DFT results

| crystal | case | theory | remark | segregation energy relative to a substitutional site in bulk WSi2 (negative = favorable segregation) [eV] |
|---|---|---|---|---|
| W-site Ta at the symmetric tilt grain boundary with (114) boundary plane and [1-10] tilt axis in C11b WSi2 | substitutional at the most compressed W site, one solute per 0.82 nm² | DFT (r2SCAN) | not checked against measurements | -0.01 |
| W-site Ti at the commensurate WSi2(110)/TaN(0001) heterointerface, with tetragonal WSi2 and Ta-terminated TaN of WC type | most open W site, solute density 1/0.71 nm⁻², coincidence cell 4:9, twist 0.2°, ε(TaN) = 3.1%, 2.3% | DFT (r2SCAN) | not checked against measurements; an idealized interface, with no sites tried inside the TaN | -0.19 |
| Cu substituting for W at the coincidence interface of tetragonal WSi2(110) with Ti-terminated TiN(111) | substituting on the most compressed W site, one solute atom per 0.71 nm², matched at 4:9 surface cells, rotated by 0.2°, TiN strained by 1.2% and 0.4% | DFT (r2SCAN) | not checked against measurements; an idealized interface, with no sites tried inside the TiN | -0.07 |